Relaxed structures from a DFT study of the aqueous cleavage of the Si-O bond of SiH-O at a corner of the cage Si4O6, whose other corners bear H (a cluster model of hydrogen silsesquioxane) by H3PO4; 3 further explicit waters

They can include metastable forms and fragments. Learned potentials proposed many of the starting structures.

An intermediate (13 H, 13 O, 1 P and 4 Si atoms, singlet), relaxed in B3LYP-D4 in a continuum of water:
31
pbc="F F F"
O -4.011 -0.218 -0.547
Si -3.364 -1.36 -1.578
O -2.624 -2.461 -0.563
Si -1.41 -1.847 0.38
O -2.123 -0.614 1.232
Si -2.907 0.588 0.392
O -1.786 1.215 -0.633
Si -0.798 0.219 -1.596
O -2.157 -0.613 -2.367
O -0.342 -1.118 -0.642
O 0.151 3.412 0.163
P 0.915 2.041 0.289
O 2.396 2.468 0.386
O 0.415 1.412 1.612
O 0.706 1.155 -0.923
O 1.599 -0.635 2.488
O 2.324 -1.502 0.024
O 4.006 0.624 -0.179
H -4.383 -1.985 -2.414
H -0.784 -2.845 1.237
H -3.516 1.585 1.264
H -0.214 0.533 -2.901
H -0.801 3.308 -0.026
H 1.419 -1.387 -0.349
H 0.879 0.547 1.967
H 1.922 -1.095 1.672
H 1.008 -1.264 2.932
H 3.443 -0.193 -0.183
H 2.595 -2.407 -0.19
H 3.096 1.724 0.136
H 4.346 0.712 -1.084
